Formula; Space group; System; Theory; Remark; Result
gas-phase ion-pair formation e⁻ + HCOOMe → OCH3⁻ + HCO⁺ + e⁻; -; parent molecule: methyl formate; B2GP-PLYP-D3(BJ)//ωB97X-D3(BJ); not checked against measurements; thermodynamic threshold (T = 0 K) 10.87 eV
H + Ga(CH3)3 → H2 + Ga(CH2)(CH3)2 (abstraction, gas phase); -; -; ωB97X-D3(BJ); -; "first reactant's reacting C–H bond length 1.10 angstrom; Mayer bond order (MBO) of the reactive C–H bond in the first reactant 0.95; q_Hirshfeld(Ga) in the first reactant 0.52 e; Hirshfeld atomic charge of the carbon at the reaction centre in the first reactant -0.29 e"
N at the coincidence interface of Rh(111) with bcc Ta(110); -; most stable site, one solute atom per 0.75 nm², matched at 6:5 surface cells, rotated by 19.5°, Ta strained by -0.4% and -2.4%; r2SCAN; an idealized interface, with no sites tried inside the Ta; "nearest Ta neighbor distance of the N solute 2.00 angstrom; Bader charge of the N solute -1.72 e; Voronoi atomic volume of segregated N 10.4 Å³"
amorphous 3:1:1 indium-gallium-zinc oxide; -; "O atom (bonded to 2 In and 2 Zn; 2.60 Å from the defect) at interstitial H (charge +1; as a hydroxyl; nearest metals In at 2.5 Å, Zn at 2.6 Å, In at 2.8 Å, In at 2.8 Å and Zn at 2.8 Å)"; HSE06 on r²SCAN geometries; "such values missed their lab check; a learned potential made the glass; includes a lasting rearrangement of the glass"; NQCC C_Q for ¹⁷O 2.31 MHz
amorphous HfO2 with 6.7 OH/nm²; -; "reaction O-H* + Ru(EtCp)2 → O-Ru(EtCp)* + EtCpH (Ru(EtCp)2 = bis(ethylcyclopentadienyl)ruthenium) at a full inhibitor layer of bis(dimethylamino)dimethylsilane (bound by SiMe2(NMe2)2 + H* → SiC4H12N* + C2H7N; 1.7 per nm²), 1.19 nm² cell"; optB88-vdW//r²SCAN+rVV10; "not checked against measurements; a surface atom is drawn up, over an unknown barrier; an unconfirmed saddle; one patch of a glass that a learned potential made"; "ΔE_TS (vs. separated reactants) 2.55 eV; reaction barrier from the adsorbed state 3.56 eV; change in transition-state energy on inhibition, inhibited minus uninhibited, most favourable site on each surface 2.14 eV"
Si36N22C28H54 model of a-SiCN:H at 39 at% H; -; reaction Si-H + HCl → Si-Cl + H2 of one molecule with one Si-H bond, at one 1.49 Å bond picked as typical, with the attacked Si bonded to 2 H and 2 C, and the leaving H to 1 Si, in the product; r²SCAN+rVV10; the glass is a bond-switching model; distance between the attacked Si and the Cl of the molecule 2.10 angstrom
amorphous InGaZnO4 with 6.9 OH groups/nm²; -; "Cl atom (in Cl3Ti; bonded to Ti; one of 2 alike) of the adsorbed product of the step O-H* + TiCl4 → O-TiCl3* + HCl, coverage 0.86 per nm²"; r²SCAN on r²SCAN+rVV10 geometries; "one small patch, and a learned potential made the glass; the surface is metastable, as it has a lower form; the product may have lower forms"; "Cl Bader charge (ground state) -0.56 e; net Bader charge of the core-ionized chlorine atom, core-hole charge included 0.10 e; core-hole-induced increase in the adsorbate's Bader electron count (overestimates CT) 0.27; range of initial-state Cl 2p3/2 core-level shifts among like atoms (max − min) 0.31 eV"
single Mo adatom on the Cu(100) surface whose outermost layer is one-quarter In; -; -; transition-state theory on RPBE with r²SCAN+rVV10's prefactor; "not checked against measurements; the adatom is metastable, as it's lower once it enters or rearranges the surface; the adatom is partly embedded, or the surface buckles under it; functionals disagree on its spin; the added element's arrangement is assumed; the prefactor is assumed, and may be tenfold off"; "rate per path of the adatom exchange mechanism with a surface-layer atom at 25 °C 3.1e+09 s⁻¹; rate per path of the adatom exchange mechanism with a surface-layer atom at 100 °C 1.2e+10 s⁻¹; rate per path of the adatom exchange mechanism with a surface-layer atom at 250 °C 5.2e+10 s⁻¹"
Si(001)-2x1:H; -; reaction H* + H* → H2(g) (recombinative desorption) at the two atoms of one dimer (Si-H and C-H), 2.36 nm² cell; ωB97M-V//r²SCAN+rVV10 with a CCSD(T) cluster correction; not checked against measurements; "energy of reaction to the separated products 2.29 eV; energy of reaction to the adsorbed products (desorption not included) 2.26 eV; E_des (product) 0.03 eV"
three-step thermal ALD of Mo on the Mo(110) surface with sequential Mo(C6H6)2, HI and H2 exposures; -; doses: 10 Pa for 2 s then 100 Pa for 10 s then 100 Pa for 10 s, with 5 s purges; a mean-field microkinetic model on rev-vdW-DF2 (worse than guessing on published processes); "this model missed its lab check; the model has no sink for the precursor's carbon, so any that stays limits growth; by-products leave only because the model's crowding weakens their binding; self-limited growth, with solid Mo2C favoured; may be a numerical spike"; net Mo growth per cycle at 100 °C 4.1 atoms/nm²
InP (F-43m) with Se on 3.7% of the P sites (7.3×10²⁰ cm⁻³); -; periodic array of neutral dopants, at the undoped r2SCAN+rVV10 lattice, no spin-orbit coupling; r2SCAN; "the same calculation in HSE06 missed its lab check; the sampled k-points may miss some valleys"; "shift of the absorption edge to higher energy in the dopant-free host with the same number of extra electrons in jellium 1.021 eV; electron optical mass in the jellium-doped pure host at equal carrier density 0.276 m_e; unscreened plasma frequency of the undoped host with the same number of electrons in a jellium background 1.91 eV"
V4Zn5; I4/mmm; -; optB88-vdW//rev-vdW-DF2; not checked against measurements; Δ_fH at T = 298 K within the harmonic approximation -0.047 eV per atom
CsCl-type RhAl(110) / 4 atomic planes of hcp Ru(0001) / CsCl-type RhAl(110) junction; -; listed from the bottom up, matched at 5:10:5 surface cells, strained by up to 3.3%, close-packed rows parallel; r2SCAN; an idealized interface; "interlayer spacing (between the lower RhAl and the Ru) 2.28 Å; minimum Al-Ru distance between the bottom RhAl layer and the Ru layer 2.59 angstrom; minimum Rh-Ru distance between the bottom RhAl layer and the Ru layer 2.69 angstrom"
amorphous TiO2 with 4.1 OH/nm²; -; "H2O adsorbed on a full inhibitor layer of aniline (bound by aniline + OH* → C6H6N* + H2O; 2.7 per nm²), 1.46 nm² cell"; transition-state theory on rev-vdW-DF2//r²SCAN+rVV10; "r2SCAN+rVV10 missed its lab check on layers' densities and losses; one patch of a glass that a learned potential made"; "E_a(molecular desorption, 250 °C) in the Arrhenius rate law 0.47 eV; log10 k_des (k_des in s⁻¹) for desorption of the intact molecule at 150 °C 10.6; log10 k_des (k_des in s⁻¹) for desorption of the intact molecule at 250 °C 11.7; log10 k_des (k_des in s⁻¹) for desorption of the intact molecule at 350 °C 12.4; log10 k_des (k_des in s⁻¹) for desorption of the intact molecule at 450 °C 12.9"
gas-phase reaction Mo(MeCp)(CO)2(NO) → Mo(CO)2(NO) + MeCp; -; -; PBE0-D3(BJ); -; "shortest Mo–C bond distance to the departing ligand in the reactant 2.340 angstrom; longest Mo–C distance to the leaving group in the reactant 2.391 angstrom; Σ(Wiberg-Mayer bond orders) to the leaving ligand 1.09; Σq_Bader over the atoms of the leaving ligand, reactant state -0.36 e; bond snapping energy (electronic, unrelaxed fragments) 551 kJ/mol"
initially unpassivated TiN(100) with hydrogen adsorbed to an areal density of 2.8 atoms/nm²; -; reaction 1/2 H2(g) → H(surface), 0.71 nm² cell; rev-vdW-DF2//r²SCAN+rVV10; not checked against measurements; "mean energy change of the reaction on going from zero to this coverage 0.31 eV; average ΔE of reaction over the coverage range from 1.4 per nm² to the present coverage 0.35 eV"
amorphous 2:1:2 indium-gallium-zinc oxide; -; "H atom (of a hydroxyl; nearest O at 0.993 and 1.82 Å; its O has In at 2.21 Å (which has 6 O), In at 2.32 Å (6 O), In at 2.34 Å (5 O)) at interstitial H (charge +1; as a hydroxyl; nearest metals In at 2.5 Å, Ga at 2.7 Å, In at 2.7 Å, In at 2.9 Å and Ga at 2.9 Å)"; r2SCAN; "such values missed their lab check, which had only other elements; a learned potential made the glass"; "NQCC C_Q for ²H 0.216 MHz; asymmetry parameter η of the electric field gradient tensor 0.05"
Br-doped ZnO (P63mc, 6.25% of O sites substituted, 2.6×10²¹ cm⁻³); -; periodic array of neutral dopants, at the undoped r2SCAN lattice, no spin-orbit coupling; TASK on r²SCAN geometries; not checked against measurements; number of free electrons per dopant atom 1
gas-phase dissociative ionization e⁻ + Mg(allyl)2 → Mg(allyl) + allyl⁺ + 2 e⁻; -; -; r²SCAN-D4//ωB97X-D3(BJ); not checked against measurements; thermodynamic threshold (T = 0 K) 10.31 eV
ruthenium monoaluminide; Pm-3m; surface step with line direction [1-10] on the (110) plane, unreconstructed, one layer high, from the vicinal (4 4 -1) surface with terraces 11.9 Å wide, lowest-energy edge termination in PBEsol at midway chemical potentials, whose least coordinated atom is Al with 7 neighbours, with 0.5 more Al atoms per period than the crystal and its terraces would have; RPBE on rescaled PBEsol geometries; such dipoles came out smaller than the few measured ones; dipole moment per step-edge period μ_step (positive for a work function decrease) 0.073 D
ZrO2 in the tetragonal P42/nmc phase with 12.5% scandium and 12.5% niobium substitution on the cation sublattice; -; stress-free, one quasi-random Zr24Sc4Nb4O64 cell; r2SCAN; not checked against measurements; "shortest cell edge in the pseudocubic setting 5.073 angstrom; second-longest pseudocubic lattice parameter 5.083 angstrom; pseudocubic long-axis length 5.222 angstrom"
gaseous Ge(O)Me2; -; name: dimethyloxogermanium; ωB97M-V//ωB97X-D3(BJ); -; "Ge 4p component of the MO hosting the attached electron after geometry relaxation of the anion 37 %; O 2p component of the MO hosting the attached electron after geometry relaxation of the anion 24 %; Ge 4s component of the MO hosting the attached electron after geometry relaxation of the anion 14 %; C 2p component of the MO hosting the attached electron after geometry relaxation of the anion 8 %; H 1s component of the MO hosting the attached electron after geometry relaxation of the anion 5 %; excess-electron MO fraction outside the free atoms' occupied AO shells (optimized anion) 9 %"
Σ51 (551)[1-10] symmetric tilt grain boundary in diamond-cubic C; -; -; PBEsol; from thin grains and few k-points, so it can be tenths of an eV off; "highest occupied level relative to the bulk valence band maximum -0.03 eV; lowest unoccupied level relative to the bulk CBM -0.66 eV"
gaseous In(OEt); -; -; PBE0-D3(BJ); -; "electric dipole moment 1.44 D; HOMO energy, E_HOMO -6.66 eV; calculated HOMO–LUMO gap 5.33 eV; zero point energy 180.3 kJ/mol; S° at T = 298 K 329 J/(mol K); strongest infrared absorption peak, harmonic wavenumber 1179 1/cm"